Calculated properties

monoclinic HfO2, complex formed by In incorporated on the Hf sublattice and an O vacancy defect (In_Hf–v_O), 3-fold Hf-coordinated O site, mean distance 2.08 Å, total magnetic moment 0 μB for q = +1 and 1 μB for q = 0 | r2SCAN (remark: one charge is never the lowest (negative U); such energies were too low in their lab check) | vertical emission energy if radiative (electron capture at charge +1) 0.35 eV | vertical photoionization energy (electron release from charge 0) 2.96 eV